Simulation summary

At the rev-vdW-DF2//r2SCAN+rVV10 level, tricarbonyl(2,3-dimethylbutadiene)ruthenium adsorbed on a full inhibitor layer of aniline (bound by aniline → C6H6N* + ½ H2; 1.9 per nm²), less one molecule per cell, on bare Ru(0001) (1.57 nm² cell) (remark: not checked against measurements) shows an adsorption energy of the intact molecule, negative when bound of -3.71 eV.
At the r²SCAN level, SiGe (F-43m) with Sb on 3.12% of the Ge sites (7.3×10²⁰ cm⁻³) (ordered alloy, periodic array of neutral dopants, at the undoped r2SCAN lattice, no spin-orbit coupling) (remark: not checked against measurements) shows a folding-corrected band slope dE/dk at the Fermi surface relative to the undoped band's of 1, an unfolded-band spectral weight at kF of 94 %, a Sb-projected weight of the band at EF of 5.2 % and a projected weight of the undoped band on the atom to be replaced, at the Fermi surface of 1.6 %.
At the ωB97X-V level, the product complex of the gas-phase ligand exchange MoO2(acac)2 + AlH3 → MoH(O)2(acac) + AlH2(acac) (singlet; acac: acetylacetonate) shows an Al–O separation for the bond created by the reaction of 1.83 Å and a MBO of the Al–O bond that forms in the reaction of 1.38.
According to scalar-relativistic r2SCAN, a two-atom system of uncharged Ge and Pb in free space (zero of energy at infinitely separated atoms, lowest electronic state obtained) (remark: not checked against measurements; lacks spin-orbit coupling, which matters here) has a pair interaction energy at an interatomic distance of 1.1 Å of 135.9 eV, a pair interaction energy at an interatomic distance of 1.2 Å of 85.55 eV, a pair interaction energy at an interatomic distance of 1.3 Å of 54.25 eV, a pair interaction energy at an interatomic distance of 1.4 Å of 34.41 eV, a pair interaction energy at an interatomic distance of 1.5 Å of 21.62 eV and a pair interaction energy at an interatomic distance of 1.6 Å of 13.27 eV.
At the r²SCAN level, amorphous Ga2O3 with one O atom replaced by F (O site, originally CN = 3 with r(O–Ga) = 1.82, 1.87, 2.16 Å) (remark: a learned potential made the glass; not checked against measurements; one site in one model) shows a reaction energy Er for occupying the vacant O site from ½F2 (charge state going from 0 to +1, electron chemical potential at the CBM, negative if downhill) of -4.10 eV and a reaction energy Er for occupying the vacant O site from ½F2 (charge state going from +2 to +1, electron chemical potential at the CBM, negative if downhill) of -4.97 eV.
At the RPBE//rev-vdW-DF2 level, the reaction HI* → H* + I* on Co(0001) (remark: not checked against measurements) shows an energy of reaction with all species adsorbed separately of -1.99 eV.
According to PBE0-D3(BJ)//ωB97X-D3(BJ), the gas-phase dissociative ionization e⁻ + Al(SiMe3)Cl2 → Al(SiMe3)Cl + Cl⁺ + 2 e⁻ (remark: not checked against measurements) has a reaction threshold energy from thermochemistry at 0 K of 17.86 eV.
According to PBEsol, GaAs (space group F-43m, No. 216) ([111] tensile test at a constant confining pressure of 8 GPa, other stresses relaxed, stress and strain measured from the hydrostatically compressed state) has a σ_true at 15% tensile strain of 19.2 GPa, a σ_true at 17.5% tensile strain of 20.7 GPa, a σ_true at 20% tensile strain of 21.5 GPa, a σ_true at 22.5% tensile strain of 21.7 GPa, a σ_true at 25% tensile strain of 21.5 GPa and a σ_true at 27.5% tensile strain of 21.1 GPa.
At the r2SCAN+rVV10 level, the reaction O-H* + InMe3 → O-InMe2* + CH4 (InMe3 = trimethylindium) on amorphous HfO2 with 6.7 OH per nm² (1.19 nm² cell) (remark: one patch of a glass that a learned potential made) shows a dTS(H–C) of the bond formed in the reaction of 1.40 Å, a dTS(In–O) of the bond formed in the reaction of 2.20 Å, a dTS(O–H) of the bond cleaved in the reaction of 1.23 Å, a dTS(In–C) of the bond cleaved in the reaction of 2.45 Å, a lower bound on the imaginary frequency along the reaction coordinate at the transition state of 1109 1/cm and a ΔE_ZPE of the transition state with respect to the isolated reactants of -0.05 eV.
At the r²SCAN level, polar orthorhombic Hf0.5Zr0.5O2 (space group 29) with cation-site Ca at 3.12% and compensating O vacancies on 1.56% of the O sublattice (in-plane lattice fixed to the polar phase's (001) plane at -1% biaxial strain, most stable orientation of this phase, one Zr16Hf15CaO63 special quasirandom structure) (remark: not checked against measurements) shows a minimum pseudocubic lattice parameter of 5.005 Å, a bpc (apc ≤ bpc ≤ cpc) of 5.131 Å and a longest pseudocubic lattice constant of 5.216 Å.
According to PBEsol, the band of the Ge-O stretch of OH bonded to Ge (one mode per cell) at the reacting site after the step H2O(g) → OH* + H* (at the two atoms of one dimer (bare Ge and bare Ge)) on otherwise H-passivated Si(001)-(2×1) surface (2.4 nm² supercell) (remark: not checked against measurements; the product may have lower forms) has an integrated IR absorption intensity per cell, polarised along the surface normal of 25 km/mol.
According to harmonic transition-state theory on RPBE//rev-vdW-DF2, the reaction CHCHCHCH* + O* → CHCHCHC* + OH* on Mo(110) has a 200 °C forward rate constant per site at unit coverages, log10(k/s⁻¹) of 0.3, a 300 °C forward rate constant per site at unit coverages, log10(k/s⁻¹) of 2.5, a 400 °C forward rate constant per site at unit coverages, log10(k/s⁻¹) of 4.1 and a log10(k_rev/s⁻¹) at 300 °C, per site at unit coverages of 9.2.